DFT results

* AlSb (space group F-43m), Co on Al's site: HSE (remark: spin-orbit coupling matters here, and is left out; may be too deep; less sure for a partly filled d or f shell; a charge may not be stable; this method missed its lab check) trap level E_t − E_v (1-/2-) 1.74 eV, trap depth E_c − E_t (1-/2-) 0.02 eV
* zinc-blende AlP (space group F-43m), Zn on Al's site, charge -1, no free-carrier scattering: PBEsol (partly with r2SCAN force constants) + T-matrix and Boltzmann transport (remark: the same calculation in r2SCAN missed its lab check on dopants that give free carriers; the defect's scattering is probably a little low) lattice thermal conductivity (LTC) with 1 × 10^17 defects/cm^3 at T = 300 K 82.5 W/mK, lattice thermal conductivity at 300 K for a defect concentration of 1 × 10¹⁸ cm⁻³ 81.3 W/mK, κ_ph (T = 300 K, n_def = 1 × 10¹⁹ cm⁻³) 72.9 W/mK, lattice heat conductivity for 1 × 10²⁰ defects per cubic centimetre at 300 K 48.2 W/mK, κ_L at 300 K with 1 × 10²¹ defects/cm³ 21.3 W/mK
* W(NtBu)2(NMe2)2 adsorbed on Si(110), with one H on each top Si atom, coverage 0.60 per nm², intact: r2SCAN+rVV10 (remark: not checked against measurements) E_ads (negative for stable adsorption) -0.64 eV
* amorphous multicomponent oxide with In, Ga and Zn cations in a mole ratio of 3:2:1, O atom (bonded to 3 Ga at 1.80 to 1.96 Å), defect-free, quenched sample 2: r²SCAN (remark: such values missed their lab check; a learned potential made the glass) ¹⁷O quadrupolar coupling constant C_Q 4.52 MHz, η_Q 0.58
* bare AlN(10-10), F atom (bonded to Al of the surface; F-surface Al 1.67 Å; one of 2 alike) of reacted NF3 (split into N (on N) and 3 × F (on Al)), coverage 1.08 per nm²: r2SCAN on r2SCAN+rVV10 geometries (remark: other products may be lower) Q_Bader of F (ground state) -0.86 e, final-state Bader charge of F, including the core-hole charge -0.01 e, gain in QTAIM electron population of the adsorbate due to the core hole (exaggerates the charge transfer) 0.15, range (max − min) of F 1s shifts over like atoms in the initial-state approximation 0.42 eV
* saddle point for the gas-phase TaCl5 + N2H4 → Ta(NH2NH)Cl4 + HCl protonolysis reaction, singlet path, step 1 of 2: ωB97X-D3(BJ) H-Cl internuclear distance for the bond formed in going from reactants to products 1.99 angstrom, Mayer bond index of the H-Cl bond that the reaction creates 0.25
* P–Nb pair (neutral atoms, isolated), lowest electronic state found, spin-unrestricted: scalar-relativistic MP2 (remark: unlike r2SCAN's) N_α − N_β at R = 1.6 Å 0.00, N_α − N_β at R = 1.8 Å 0.00, N_α − N_β at R = 2 Å 0.00
* wurtzite AlN with 16.7% Mg and 16.7% Hf on the cation sublattice, (0001) film at +3% biaxial strain, one quasi-random Al32Mg8Hf8N48 cell: r2SCAN+rVV10 (remark: not checked against measurements) lattice constant a 3.333 angstrom, c-axis length 4.844 angstrom